{"formula": "alpha-AgGaO2", "xc": "PBEsol", "remark": "doubtful", "average high-frequency dielectric constant": 6.338, "isotropically averaged refractive index n(λ → ∞)": 2.518}
{"formula": "MgHfF6", "sg": "Fm-3m", "xc": "LDA", "average high-frequency dielectric constant": 2.008, "isotropically averaged refractive index n(λ → ∞)": 1.417, "birefringence Δn (n_e − n_o)": 0.000, "lowest Γ-point phonon frequency excluding acoustic modes (imaginary reported as negative) [cm⁻¹]": -54.05}
{"formula": "PbZn3Te2Se2", "sg": "Cmm2", "xc": "PBEsol", "remark": "doubtful", "average high-frequency dielectric constant": 10.65, "isotropically averaged refractive index n(λ → ∞)": 3.263}
{"formula": "Ba2La2O2S3", "sg": "C2/m", "xc": "r2SCAN+D3(BJ)-ATM", "average high-frequency dielectric constant": 4.582, "isotropically averaged refractive index n(λ → ∞)": 2.140}